Computed values

molybdenum mononitride (MoN) (space group Pnma, no. 62), Bi diffusing by the vacancy mechanism, replacing molybdenum, paired with a molybdenum vacancy, with b < c < a | DFT (r2SCAN) (remark: not checked against measurements; the perfect host can distort, which makes this less sure; a structure wasn't relaxed in its final electronic state) | solute–vacancy binding energy (positive = attractive) 1.49 eV
zirconium silicate (ZrSiO₄) (space group I4₁/amd, no. 141), defect pair of Si-site Al and an O vacancy, charge +2, spin 1/2, about C1 symmetry, nucleus: Zr with 8 O at 2.11 to 2.31 Å, 2.18 Å from the atom with the most spin | DD-PBE0 on HSE06 geometries (remark: the isotropic part lacks core polarization) | axial hyperfine parameter b of ⁹¹Zr (defined by A∥ = a + 2b) -0.84 MHz
rutile titanium dioxide (space group P4₂/mnm, no. 136), Ti-site Ir, charge +1, spin 1, about D2h symmetry, nucleus: O with 3 Ti at 1.94 to 1.98 Å, 3.56 Å from the atom with the most spin, mean of 4 alike | DD-PBE0 on HSE06 geometries | ¹⁷O hyperfine coupling (Axx + Ayy + Azz)/3 -0.84 MHz | uniaxial hyperfine constant b of the oxygen-17 nucleus (A∥ = a + 2b) -0.39 MHz | ¹⁷O nuclear quadrupole coupling e²Qq/h 1.53 MHz | spin density integrated over the atom's Voronoi cell 0.007 electrons
gaseous LaCl2I, name: dichloroiodolanthanum | binary-encounter-Bethe (BEB) theory on G0W0 levels//ωB97X-D3(BJ) (remark: not checked against measurements) | k_ion (Maxwellian electrons, kBT = 2 eV) 7.3e-16 m³/s | k_ion (Maxwellian electrons, kBT = 3 eV) 5.7e-15 m³/s | k_ion (Maxwellian electrons, kBT = 5 eV) 3.3e-14 m³/s | k_ion (Maxwellian electrons, kBT = 10 eV) 1.5e-13 m³/s
HCOOH* decomposition to HCOO* + H* over Rh(111) in the presence of coadsorbed ethylcyclopentadienyl (EtCp) at 1.9 nm⁻², simulation cell of 1.57 nm² in the surface plane | optB88-vdW//rev-vdW-DF2 (remark: the same calculation in rev-vdW-DF2 missed its lab check on clean surfaces' barriers) | activation barrier relative to the adsorbed reactant 0.15 eV | Ea,rev (from separately adsorbed products) 0.87 eV
an O vacancy with added H near the interface of monoclinic HfO2(001) on amorphous SiO2, 0.2 Å into the monoclinic HfO2 from interface 1 | HISS (remark: one site in one model; the passivant doesn't stay bonded at the defect; the defect moves or rebonds away from this site; includes a wider rearrangement of the stack; its depth differs with its charge; the same calculation in HSE06 missed its lab check) | CTL (+3/+1) relative to the m-HfO₂ VBM 4.12 eV
the reaction Hf(MeCp)(NH3)* → Hf(MeCp)(NH2)* + H* on Hf/N-terminated HfN(100) | rev-vdW-DF2 (remark: this method puts whole depositions too far uphill) | ΔE_rxn (species adsorbed separately) -1.89 eV
α-quartz SiO₂(101̄0) carrying 7.6 nm⁻² of vicinal silanols, surface O atom (bonded to Si; accepting an H bond from N, accepting an H bond from O; 0.4 Å below the adsorbate-free surface's top heavy atom) beside reacted SiMe3(NMe2) (turned into C5H16NSi (with H from the slab, with no bond to the surface)), θ = 0.76 nm⁻² | PBEsol ΔSCF on r2SCAN+rVV10 geometries (remark: its lab check passed, but had no case like this; other products may be lower) | O 1s core ionization energy (relative to the vacuum level of the surface with no adsorbate, calibrated using one experimental peak) 536.18 eV | O 1s chemical shift referenced to the substrate's own O 1s line -1.89 eV
NH₂/NH-terminated β-Si₃N₄(0001) (6.0 and 6.0 nm⁻², respectively), reaction N-AlEt2* + N2H4 → N-AlEt(NHNH2)* + C2H6 (co-reactant's ligand exchange; following N-H* + AlEt3 → N-AlEt2* + C2H6; the grafted Al is bonded to one N and two NH2 of the surface), periodic cell with a 1.50 nm² cross section | HSE06-D3(BJ)//r2SCAN+rVV10 | calculated electronic gap of the thin slab model with its surface states prior to the reaction step 4.41 eV | position of the slab's highest filled level on the vacuum scale prior to the reaction step -5.27 eV | vacuum-referenced LUMO level of the slab prior to the reaction -0.86 eV | calculated gap between the highest occupied and lowest unoccupied levels of the thin slab at the transition state (surface states included) 3.04 eV | calculated gap between the highest occupied and lowest unoccupied levels of the reacted thin slab (surface states included, any gaseous product removed) 4.26 eV | highest occupied level of the slab relative to the vacuum level after the reaction and removal of any gaseous product -5.27 eV
ordered Hf₀.₅Zr₀.₅O₂ (space group Pc, no. 7), defect pair of Hf-site La and Hf-site Si, polar orthorhombic phase, Hf and Zr in alternate (001) planes, charge 0, spin 1/2, about C1 symmetry, nucleus: La with 8 O at 2.32 to 2.91 Å, part of the defect, 4.56 Å from the atom with the most spin | PBEsol on HSE06 geometries (remark: a lower, rearranged state exists) | spin density integrated over the atom's Voronoi cell 0.009 electrons
clean (2×2) adatom-reconstructed Si(111) surface, with rest atoms, after uptake of 5.2 F atoms/nm², reaction 1/2 F2(g) → F(surface), lateral cell area of 1.53 nm² | r2SCAN+rVV10 (remark: this method missed its lab check on metals; a rebuilt layer, which a real surface needn't reach) | average ΔE of reaction over the coverage range from zero to the present coverage -4.78 eV | interval-averaged reaction energy (coverage from 3.9/nm² to the current coverage) -4.60 eV
aqueous reaction with reactants S(O)₂(OH)(OOH) and SiH(SiH₃)(OSiH₃)₂ and products H₂SO₄ and SiH(OSiH₃)₃, 1 molar in pure water, molecules treated as undissociated, explicit solvent omitted | PBE0-D3(BJ)/SMD//B3LYP-D4 (remark: checked against only a few measurements) | free energy of reaction ΔGr (T = 25 °C) -547.7 kJ mol⁻¹
amorphous gallium zinc oxide with an atomic Ga:Zn ratio of 1:2, Zn atom (bonded to 4 O; 3.54 Å from the defect) at an O vacancy (charge +2; the missing O was bonded to 1 Ga and 2 Zn; nearest metals Zn at 1.7 Å, Ga at 2.6 Å, Zn at 3.1 Å, Zn at 3.2 Å and Ga at 3.3 Å) | DFT (r2SCAN) (remark: such values missed their lab check; a learned potential made the glass) | ⁶⁷Zn C_Q 14.0 MHz | EFG asymmetry parameter η 0.12
Sr-doped monoclinic Hf₀.₅Zr₀.₅O₂ (P21/c) with Sr on 6.25% of cation sites and charge-compensating vacancies on 3.12% of O sites, in-plane cell vectors of the polar phase's (111) plane scaled by +2% biaxial strain, own orientation of lowest energy, one special quasi-random Hf₁₅Zr₁₅Sr₂O₆₂ cell | DFT (PBEsol) (remark: not checked against measurements) | total energy relative to the ferroelectric orthorhombic (Pca2_1) film -3.1 meV per formula unit
monoclinic (P21/c) ZrO2 with Y on 6.25% of the cation sites and V on 6.25% of the cation sites, stress-free, one quasi-random Zr28Y2V2O64 cell | DFT-LDA (remark: not checked against measurements) | average high-frequency dielectric constant ε∞ 5.52
ordered PbZr₀.₅Ti₀.₅O₃ (space group R3m, no. 160), interstitial Co | DFT (r2SCAN) (remark: a lower state may be missing; this charge state isn't settled) | local magnetic moment on the Co atom in charge state +7, within its PAW sphere 1.96 Bohr magnetons | local magnetic moment on the Co atom in charge state +5, within its PAW sphere 1.44 Bohr magnetons | local magnetic moment on the Co atom in charge state +3, within its PAW sphere 1.64 Bohr magnetons | local magnetic moment on the Co atom in charge state +2, within its PAW sphere 0.86 Bohr magnetons | local magnetic moment on the Co atom in charge state 0, within its PAW sphere 1.28 Bohr magnetons
wurtzite GaN (space group P63mc), Mn on Ga's site next to interstitial Li, charge 0, spin 5/2, about Cs symmetry, nucleus: Ga with 4 N at 1.92 to 1.96 Å, 3.18 Å from the atom with the most spin, mean of 2 alike | DD-PBE0 on HSE06 geometries | e²qQ/h for ⁶⁹Ga -9.75 MHz | spin density integrated over the atom's Voronoi cell 0.010 electrons
amorphous In2O3, O atom (bonded to 4 In at 2.10 to 2.45 Å), defect-free, quenched sample 5 | r2SCAN with semicore states (remark: such values missed their lab check; a learned potential made the glass) | C_Q (e²qQ/h) of ¹⁷O -3.54 MHz
reaction Co(iPr-dad)2* → Co(iPr-dad)* + iPr-dad* on Co/Si-terminated CoSi(100) precovered with 3.8 I per nm², 1.56 nm² cell, iPr-dad: 1,4-diisopropyl-1,4-diazabutadiene | harmonic transition-state theory on RPBE//rev-vdW-DF2 (remark: the barrier may be too high, as the path starts above the reactants' lowest state; the search may have missed a lower arrangement of the layer; a lower path may have been missed; DFT didn't follow the whole path; may be too fast, as any rise to the separated fragments isn't counted; the reactant is unbound in this method, so this means little) | log10 k_fwd (s⁻¹) at 200 °C -9.8 | log10 k_fwd (s⁻¹) at 300 °C -5.9 | log10 k_fwd (s⁻¹) at 400 °C -3.1
excess sulfur atom in a-Ti₃₅Si₂₂N₄₃, in one cell, at the highest saddle of the easiest endless path, with nearby atoms Ti 2.29, Ti 2.30, Si 2.39, Ti 2.46, Si 2.59 Å away, without zero-point energy | DFT (r2SCAN) (remark: not checked against measurements; a site's energy may be too low, if the glass itself settled; for H in metallic glasses such barriers are mostly above the measured ones; a learned potential made the glass) | diffusion activation energy 3.90 eV
Al vacancy near the pseudomorphic Al₀.₅Ga₀.₅N/GaN(0001) interface, Al₀.₅Ga₀.₅N side of interface 2, which is the N-polar (0001̄) face of GaN, 3.5 Å in, 4 N nearest neighbours | DFT (r2SCAN) (remark: one site in one model; one charge is only metastable; the defect moves or rebonds away from this site; not converged with the cell's size; the same calculation in HSE06 missed its lab check) | +4/+3 trap level above the GaN valence band edge -0.61 eV | +3/0 trap level above the GaN valence band edge -0.05 eV
wurtzite AlN (space group P63mc), C on N's site next to Zr on Al's site, charge +1, spin 1/2, about C3v symmetry, nucleus: Zr with 3 N at 2.04 Å and 1 C at 2.10 Å, part of the defect, 2.1 Å from the atom with the most spin | DD-PBE0 on HSE06 geometries | CQ(⁹¹Zr) -44.9 MHz | spin density integrated over the atom's Voronoi cell 0.137 electrons
AlH(CH₃)₂* dissociation to Al(CH₃)₂* and H* on the Al/Ni-terminated NiAl(110) surface at a preadsorbed PF₃ coverage of 3.2 nm⁻², simulation cell of 0.94 nm² in the surface plane | rev-vdW-DF2 (remark: this method missed its lab check on clean surfaces' barriers) | activation barrier relative to the adsorbed reactant 0.09 eV | Ea,rev (from separately adsorbed products) 0.20 eV | transition-state energy relative to the gas-phase reactant -1.52 eV | coverage-induced shift of the transition-state energy from its clean-surface value, both relative to the gas phase 0.20 eV
polar Pca2₁ phase of ZrO₂ with 12.5 cat.% Y and compensating vacancies on 3.12% of O sites, (001) film, -2% epitaxial strain, one Zr₂₈Y₄O₆₂ SQS supercell | r2SCAN+rVV10 (remark: a more distorted form of the stress-free polar phase is lower) | mass per unit volume 5.989 g/cm3 | ω_eff of the polar phonons 258 cm-1
reaction AlH(CH3)2* → AlH(CH3)* + CH3* on Al-terminated RuAl(100) precovered with 2.5 acac per nm², 1.61 nm² cell, acac: acetylacetonate | rev-vdW-DF2 (remark: this method puts whole depositions too far uphill) | ΔE_rxn (species adsorbed separately) -0.84 eV
aqueous conversion of [Mg(C4H5O6)(H2O)5]⁺ (octahedral, singlet, ligand bound by 1 carboxyl O, protonated at alcohol O ×2 and carboxyl O) to [Mg(C4H5O6)(H2O)4]⁺ (octahedral, singlet, ligand bound by 1 alcohol OH and 1 carboxyl O, protonated at alcohol O, carboxyl O and coordinated alcohol O), balanced by liquid water; ligand, in any protonation state: L-tartrate | PBE0-D3(BJ)/SMD//B3LYP-D4 with no outer waters (remark: not checked against measurements) | standard Gibbs energy difference (products − reactants) at 25 °C -2.9 kJ mol⁻¹
Ge–Ge bond scission in the Ge model cluster Ge(GeH₃)(OH)F–GeH₃ by F⁻(aq), explicit solvation by 3 further H2O, 1 mol dm⁻³ etchant, by an associative mechanism | ωB97M-V/SMD//B3LYP-D4 (remark: this method missed its lab check; ωB97M-V's barriers for Ge and SiGe are far above those from measured etch rates) | ΔE‡_elec(gas) contribution to ΔG‡ (25 °C) 1.2 kJ mol⁻¹ | implicit solvation contribution to the free energy barrier at 25 °C 55.7 kJ mol⁻¹ | ΔZPE term of the free-energy barrier ΔG‡ at 25 °C 6.0 kJ mol⁻¹ | thermal contribution to the activation enthalpy (excluding zero-point energy) at 25 °C -1.6 kJ mol⁻¹ | entropic contribution (−TΔS‡) to the Gibbs free energy of activation at 25 °C 59.7 kJ mol⁻¹
five-coordinate site of ScF₃(100), reaction Sc(N2H4)2* + 3 F* → Sc vacancy + ScF3(N2H4)2(g) at a top Sc atom (originally bonded to 5 F), lateral cell area of 1.62 nm² | ωB97M-V//r2SCAN+rVV10 (remark: not checked against measurements; a state may be metastable; includes a rearrangement of the surface; the vacancy's form may be peculiar to r2SCAN+rVV10) | desorption energy of the volatile etch product 5.99 eV
the reaction CHCHCHCHCH* → CHCHCH* + C2H2* on Co/Si-terminated CoSi2(110) | harmonic transition-state theory on r2SCAN+rVV10//rev-vdW-DF2 (remark: the same calculation in rev-vdW-DF2 missed its lab check on barriers) | log10 k_fwd (s⁻¹) at 200 °C 5.3 | log10 k_fwd (s⁻¹) at 300 °C 6.6 | log10 k_fwd (s⁻¹) at 400 °C 7.5 | lg(k_rev/s⁻¹) at 300 °C, site-normalised, unit coverages -4.2
hydroxylated wurtzite ZnO(101̄0) with 3.0 terminal OH, 3.0 bridging OH and 3.0 H₂O per nm², C atom (in C9H24HfN3; bonded to 3 H and N; 2.5 Å above the adsorbate-free surface's top heavy atom) of the adsorbed product of the step O-H* + Hf(NEtMe)4 → O-Hf(NEtMe)3* + HNEtMe, θ = 0.75 nm⁻² | r2SCAN+rVV10 (remark: the product may have lower forms) | C–H bond length 1.10 angstrom | C–N bond length 1.45 angstrom
gaseous SiMe3(OtBu), name: (tert-butoxy)trimethylsilane | binary-encounter-Bethe (BEB) theory on G0W0 levels//ωB97X-D3(BJ) (remark: not checked against measurements) | 70 eV total electron ionisation (EI) cross-section 26.3 Å² | 100 eV total electron ionisation (EI) cross-section 25.5 Å² | 200 eV total electron ionisation (EI) cross-section 20.1 Å² | 500 eV total electron ionisation (EI) cross-section 11.7 Å² | 1000 eV total electron ionisation (EI) cross-section 7.06 Å²
the reaction NH3* + F* → NH2* + HF* on Ir(211) precovered with 12.8 F per nm², 1.09 nm² cell | optB88-vdW//rev-vdW-DF2 (remark: the same calculation in rev-vdW-DF2 missed its lab check on clean surfaces' barriers; the layer rearranges into a higher form than its reference, and a lower one may exist; an adsorbed state may be short-lived) | Ea,rev (from separately adsorbed products) 0.71 eV